Computed values

According to hybrid DFT (HSE06), trigonal Ba1 Mg1 Mo2 O8 (P-3m1) has a magnetic moment of 0.00 μB per atom.

According to DFT (PBE), rhombohedral Al1 O2 Pt1 (R-3m) has a magnetic moment of 0.00 μB per atom.

According to DFT (PBE), Nd3Tl (Pm-3m) (remark: 4f moments left out) has a magnetic moment of 0.00 μB per atom.

At the DFT (PBE) level, Gd2Sb (I4/mmm) shows a magnetic moment of 5.08 μB per atom.

According to DFT (r2SCAN), tetragonal Cs1 Na1 Pb1 Te2 (I-4m2) has a magnetic moment of 0.00 μB per atom.

At the HSEsol level, trigonal Ca1 Cd1 S2 (P3m1) shows a magnetic moment of 0.00 μB per atom.

At the r2SCAN+rVV10 level, cubic Cl6 Cs2 Po1 (Fm-3m) shows a magnetic moment of 0.00 μB per atom.

At the DFT (r2SCAN) level, hexagonal Ga3 Si1 Sr2 (P-6m2) shows a magnetic moment of 0.00 μB per atom.

At the DFT (PBE) level, NbOI2 (C2) shows a magnetic moment of 0.00 μB per atom.

According to r2SCAN+rVV10, tetragonal Br4 H8 N2 (P-42m) has a magnetic moment of 0.00 μB per atom.

According to DFT (PBE), rhombohedral I1 Sb1 Sr2 (R-3m) has a magnetic moment of 0.00 μB per atom.

At the hybrid DFT (HSE06) level, BaAu2SiS4 (I-42m) shows a magnetic moment of 0.00 μB per atom.

According to r2SCAN+rVV10, tetragonal Br4 F1 Nb1 (I4/m) has a magnetic moment of 0.00 μB per atom.

According to DFT (PBE), zircon-type GdVO4 has a magnetic moment of 0.00 μB per atom.

According to DFT (r2SCAN), monoclinic In1 Na5 Se4 (C2/c) has a magnetic moment of 0.00 μB per atom.

At the r2SCAN+U+rVV10 level, VTcCl6 (P-1) shows a magnetic moment of 0.75 μB per atom.